* low-density non-crystalline InGaZnO4 (mass density 5.53 g/cm³), In atom (bonded to 6 O at 2.06 to 2.60 Å), quenched structure 2, no defects: r2SCAN with semicore states (remark: such values missed their lab check, which had only other elements; a learned potential made the glass) quadrupole coupling C_Q of ¹¹⁵In -175 MHz